Computed values

Crystal	Symmetry	System	expt.	Functional	Remark	Surface energy [J/m²]
(001) SC16 gallium arsenide surface	#205	3.5 Å slab	GaAs (zinc-blende, F-43m): surface energy = 0.86 J/m² ((110) face)	MS2	doubtful: it includes the strain energy of another functional's geometry	0.39
(100) Ag4Pd3 surface	#71	4.2 Å slab	-	HSEsol	doubtful: it includes the strain energy of another functional's geometry	1.41
Ca2AlF8	C2/m	(100) surface, 8.8 Å film	-	GGA-PBEsol	-	0.57
(100) trizinc diantimonide surface	#2	8.4 Å slab	-	GGA-PBEsol	-	0.36